Compound & Symmetry & Method & Remark & Calculated band gap [eV] \\
\hline
Ba₃Pt₂InO₉ & P6₃/mmc & HSE06 hybrid DFT & - & 0.00 \\
PuH2Cl & R-3m & r²SCAN+rVV10 & - & 0.82 \\
Cm₂RuH₆ & Fm-3m & HSE06 hybrid DFT & - & 0.00 \\
Cs₄AgIBr₂ & P2/m & HSE06 hybrid DFT & - & 2.54 \\
Ba₂ZrIrO₆ & Fm-3m & HSE06 hybrid DFT & - & 0.00 \\
Rb₂RhCl₆ & Fm-3m & HSE06 hybrid DFT & - & 1.23 \\
Li₄Yb₃Si₂N₆ & C2/m & HSE06 hybrid DFT & - & 1.59 \\
CaLa₂SnO₆ & R3 & HSE06 hybrid DFT & - & 5.54 \\
Ho₃AuO₆ & P-1 & HSE06 hybrid DFT & 4f levels left out & 3.56 \\
C₁₂H₁₄O₃ & P-1 & HSE06 hybrid DFT & - & 5.22 \\
Na₃BiCl₆ & C2 & HSE06 hybrid DFT & - & 4.97 \\
TlCu₂RuCl₈ & P-1 & HSE06 hybrid DFT & - & 0.72 \\